- Ga3In4N7 [#160], neutral interstitial copper, 42-atom supercell, referenced to the pure elements: PET-OMat-S (machine-learned potential) formation energy E_f 2.74 eV
- Hf3ScN2 [#164], neutral native nitrogen interstitial, 36-atom supercell, referenced to the pure elements: r2SCAN+D3(BJ) formation energy E_f -4.12 eV
- CuCo2Ru [#123], neutral copper vacancy defect, 32-atom supercell, referenced to the pure elements: r2SCAN+rVV10 formation energy E_f 1.79 eV
- ZnZr4O2 [#11], neutral zirconium vacancy defect (3-fold site), 28-atom supercell, referenced to the pure elements: r2SCAN+SOC (remark: doubtful: it includes the strain energy of another functional's geometry) formation energy E_f 1.12 eV
- Co3Rh [#194], neutral antisite rhodium on the cobalt sublattice, cobalt-rich, 24 atoms/cell: r2SCAN formation energy E_f 0.21 eV
- GaScO3 [#194], neutral interstitial hydrogen, 30-atom supercell, referenced to the pure elements: vdW-DF-C09 (remark: doubtful: it includes the strain energy of another functional's geometry) formation energy E_f 1.16 eV
- Y8Sb3PTe4 [#166], neutral tellurium vacancy defect (site 1 of 2), 32-atom supercell, referenced to the pure elements: SevenNet-0 (machine-learned potential) formation energy E_f 3.53 eV
- In2Pt5Rh [#55], neutral antisite rhodium on the indium sublattice, 32-atom supercell, referenced to the pure elements: HSE06 (remark: doubtful: it includes the strain energy of another functional's geometry) formation energy E_f 2.32 eV
- TaCr3Ag2S8 [#166], neutral sulfur vacancy defect (next to 1 Ag and 3 Cr), 28-atom supercell, referenced to the pure elements: r2SCAN formation energy E_f 2.63 eV
- Al4In3P4Sb3 [#160], neutral antimony vacancy defect (site 2 of 3), 42-atom supercell, referenced to the pure elements: r2SCAN formation energy E_f 0.28 eV
- Zn7HgS6Se2 [#156], neutral selenium vacancy defect (site 2 of 2), 48-atom supercell, referenced to the pure elements: PBEsol formation energy E_f 3.39 eV
- CuMo2Ti3 [#123], neutral molybdenum vacancy defect, 24-atom supercell, referenced to the pure elements: PET-OMat-S (machine-learned potential) formation energy E_f 1.68 eV